{"compound": "AlMo₃", "space_group": "Pm3̄n, no. 223", "system": "self-supporting film (orientation (100), thickness 0.68 nm), 5 atomic layers, both faces Al/Mo-terminated", "method": "r2SCAN meta-GGA", "remark": "magnetic here, unlike the bulk, perhaps spuriously; functionals differ widely on its moments", "density of states at the Fermi level [states/(eV atom)]": 0.616}
{"compound": "Ti(0001) with a terrace Cl coverage of 3.4 nm⁻²", "system": "etch step *TiCl + *Cl → TiCl2(g) (the Ti is an adatom, and takes Cl from the terrace), 1.19 nm² cell", "method": "r2SCAN+rVV10", "remark": "not checked against measurements; r2SCAN+rVV10's magnetism here may be an artefact", "activation barrier [eV]": 0.18, "reverse barrier (from the adsorbed products) [eV]": 0.18}
{"compound": "4H-SiC", "system": "substitutional aluminum on the carbon site (Al_C), 4H polytype, hexagonal (h) C site, charge -1, no free-carrier scattering, 1e20 defects/cm³, averaged over directions", "method": "r2SCAN + T-matrix and Boltzmann transport", "remark": "this method missed its lab check on dopants that give free carriers; the defect's scattering is probably a little low", "reduction of the lattice thermal conductivity at 300 K [%]": 52, "added thermal resistivity at 300 K [m K/kW]": 2.5}
{"compound": "pristine MgO(100) surface", "system": "reaction Mg* + ZrCl4(g) → [1 Zr in Mg's place, with 2 Cl adsorbed]* + MgCl2(g) at a top Mg atom (originally bonded to 5 O), 1.41 nm² cell", "method": "HSE06-D3(BJ)//r2SCAN+rVV10", "remark": "not checked against measurements", "reaction energy of the conversion [eV]": -1.39}
{"compound": "gas-phase dissociative electron attachment e⁻ + ZnMeF → ZnMe + F⁻", "method": "B2GP-PLYP-D3(BJ)//ωB97X-D3(BJ)", "remark": "not checked against measurements", "thermochemical threshold energy at 0 K [eV]": 2.14}
{"compound": "N-for-O substitution in amorphous In-Zn oxide with 1 In to every 5 Zn", "system": "mean over sites, Fermi level at the conduction band minimum, against ½N2 and ½O2", "method": "r2SCAN meta-GGA", "remark": "a learned potential made the glass; not checked against measurements, and a related check on crystals missed; a single hole may be bound too weakly", "formation energy (charge 0) [eV]": 4.53}
{"compound": "unsupported 6-cation-layer (001) slab cleaved from ferroelectric o-ZrO₂ (Pca21)", "system": "polar axis c, at +1.5% biaxial strain, with 1 × (OH⁻ added on the positive face and H⁺ added on the negative face) per 27 Å² cell", "method": "r2SCAN+rVV10", "remark": "not checked against measurements", "polar displacement in the film's middle as a share of the bulk's (along the bulk's direction) [%]": 117, "polar displacement of the cations relative to the anions in the film's middle (in-plane magnitude) [Å]": 0.010, "polar displacement of the cations relative to the anions in the film's middle (toward the positive face) [Å]": 0.317}
{"compound": "(101) face of alpha-cristobalite SiO₂ carrying 4.9 hydroxyls per square nanometre as single silanols", "system": "C atom (in C6H18HfMgN3O; bonded to 3 H and N; one of 6 alike) of the adsorbed product of the step Mg-O-H* + Hf(NMe2)4 → Mg-O-Hf(NMe2)3* + HNMe2 (earlier: MgCp2 binds at O-H and loses Cp as CpH, then H2O replaces the grafted group's Cp with OH, releasing CpH), coverage 0.61 per nm²", "method": "PBEsol ΔSCF on r2SCAN+rVV10 geometries", "remark": "not checked against measurements; the product may have lower forms", "core-level C 1s binding-energy shift (relative to C bonded to 3 H and N in gaseous Hf(NMe2)4) [eV]": 0.43}